Si dangling bond with mixed back-bonding (two O, one Si) near SiO2-covered Si(001), model 2, 0.9 Å into the amorphous SiO2 from interface 1, total charge 0, reaction: Si• + HF → Si-F + H by RPBE (remark: one path at one site in one model; an end point may not be fully relaxed; not checked against measurements) => reaction energy from separated reactants to separated products -0.13 eV